Compound; Case; Theory; Remark; Smallest-magnitude ¹⁹F HFC tensor principal component [MHz]; Principal fluorine-19 hyperfine coupling of intermediate magnitude [MHz]; Largest-magnitude ¹⁹F HFC tensor principal component [MHz]; Core-electron contribution A_1c to the ¹⁹F Fermi contact term [MHz]
monoclinic gallium(III) oxide; zinc–fluorine defect pair (Zn_Ga–F_O), charge +1, spin 1/2, on the Ga site with 4 O at a mean 1.84 Å and the O site with 3 Ga at a mean 1.91 Å, about C1 symmetry, nucleus: F with 1 Zn at 2.02 Å and 2 Ga at 2.07 to 2.10 Å, part of the defect, 3.1 Å from the atom with the most spin; DFT-HSE06; in a test radical the isotropic part was over 25% off the all-electron value; 2.64; -7.32; -7.82; -1.21